Simulation summary

Task: estimate the r2SCAN ΔSCF on r2SCAN+rVV10 geometries result for a surface Pt atom (bonded to 8 Pt, and to Al of the adsorbate; level with the adsorbate-free surface's top heavy atom; one of 3 alike) beside the adsorbed product of the step AlMe2* → AlMe* + Me* (earlier: AlMe3 monomer dissociates at its bond to Me) on clean Pt(111) surface (at a coverage of 0.94/nm²) (remark: its lab check passed, but had no case like this; one Me had left the Al atom beforehand, which the equation doesn't show; the program warned about the relaxation's electronic state; the product may have lower forms).
Answer: Pt 4f7/2 binding energy (referenced to the Fermi level, calibrated to one measured line) 70.79 eV, XPS chemical shift of Pt 4f7/2 from the substrate component -0.28 eV, initial-state component of the Pt 4f7/2 binding energy shift with respect to the substrate line -0.46 eV and final-state contribution to the Pt 4f7/2 core-level shift relative to the substrate peak 0.18 eV